DFT results

compound & space group & theory & result \\
\hline
LaSe3 & Cmcm & r2SCAN+rVV10 & mean Bader charge (La) 1.77 e; mean Bader charge (Se) -0.59 e \\
Mg-Ag-Zn compound Mg₅Ag₆Zn & #71 & DFT (r2SCAN) & mean Bader charge (Mg) 1.56 e; mean Bader charge (Ag) -1.32 e; mean Bader charge (Zn) 0.15 e \\
La-Pd-Cu-Ga compound LaPd₂CuGa₂ & #65 & DFT (r2SCAN) & mean Bader charge (La) 1.55 e; mean Bader charge (Pd) -0.77 e; mean Bader charge (Cu) -0.26 e; mean Bader charge (Ga) 0.13 e \\
skutterudite Ge₃Ir₂S₃ & - & DFT (r2SCAN) & mean Bader charge (Ge) 0.82 e; mean Bader charge (Ir) -0.22 e; mean Bader charge (S) -0.67 e \\
Pd2Cu3 & P4/mmm & DFT (r2SCAN) & mean Bader charge (Pd) -0.28 e; mean Bader charge (Cu) 0.18 e \\
LaY₂Au₂Zn₂Si₄ & #71 & DFT (r2SCAN) & mean Bader charge (La) 1.44 e; mean Bader charge (Y) 1.72 e; mean Bader charge (Au) -0.94 e; mean Bader charge (Zn) -0.56 e; mean Bader charge (Si) -0.47 e \\
cesium indium niobium chloride CsInNbCl₆ & #15 & r2SCAN+rVV10 & mean Bader charge (Cs) 0.88 e; mean Bader charge (In) 0.80 e; mean Bader charge (Nb) 2.19 e; mean Bader charge (Cl) -0.65 e \\
strontium calcium nickel arsenide SrCaNi₂As₂ & #164 & DFT (r2SCAN) & mean Bader charge (Sr) 1.39 e; mean Bader charge (Ca) 1.43 e; mean Bader charge (Ni) -0.32 e; mean Bader charge (As) -1.09 e \\